DFT results

Formula; Space group; Theory; Result
BaIn2F8; C2/m, No. 12; r²SCAN; "average Bader volume per Ba atom 21.9 Å³; average Bader volume per In atom 10.6 Å³; average Bader volume per F atom 12.4 Å³"
Ta5Nb4Ir; P4/mmm, No. 123; r²SCAN; "average Bader volume per Ta atom 17.5 Å³; average Bader volume per Nb atom 16.9 Å³; average Bader volume per Ir atom 21.1 Å³"
Rh2IrInB; P4/mmm; r²SCAN; "average Bader volume per Rh atom 15.7 Å³; average Bader volume per Ir atom 18.1 Å³; average Bader volume per In atom 14.7 Å³; average Bader volume per B atom 5.8 Å³"
Cu2HgO4; I4_1/amd, No. 141; r²SCAN; "average Bader volume per Cu atom 9.3 Å³; average Bader volume per Hg atom 19.9 Å³; average Bader volume per O atom 12.2 Å³"
TiMo2NiP4; P-3m1; r²SCAN; "average Bader volume per Ti atom 9.8 Å³; average Bader volume per Mo atom 13.7 Å³; average Bader volume per Ni atom 9.7 Å³; average Bader volume per P atom 16.5 Å³"
Al10Si2O19; Cmc2_1, No. 36; r²SCAN; "average Bader volume per Al atom 3.4 Å³; average Bader volume per Si atom 2.8 Å³; average Bader volume per O atom 15.1 Å³"
V3O4F2; P-1; r2SCAN+U; "average Bader volume per V atom 7.7 Å³; average Bader volume per O atom 12.4 Å³; average Bader volume per F atom 11.6 Å³"
CrMnFeAl; R3m; r²SCAN; "average Bader volume per Cr atom 12.3 Å³; average Bader volume per Mn atom 14.5 Å³; average Bader volume per Fe atom 15.7 Å³; average Bader volume per Al atom 9.1 Å³"
Cr2Al3; P4132; r²SCAN; "average Bader volume per Cr atom 14.9 Å³; average Bader volume per Al atom 14.2 Å³"
Ti6C3O2N; C2/m; r²SCAN; "average Bader volume per Ti atom 8.0 Å³; average Bader volume per C atom 12.2 Å³; average Bader volume per O atom 11.2 Å³; average Bader volume per N atom 11.9 Å³"
C2H7N7O; P21/c; r2SCAN+rVV10; "average Bader volume per C atom 4.2 Å³; average Bader volume per H atom 2.6 Å³; average Bader volume per O atom 15.2 Å³; average Bader volume per N atom 14.1 Å³"
YHf2Rh2; I4/mmm, No. 139; r²SCAN; "average Bader volume per Y atom 17.5 Å³; average Bader volume per Hf atom 16.3 Å³; average Bader volume per Rh atom 28.5 Å³"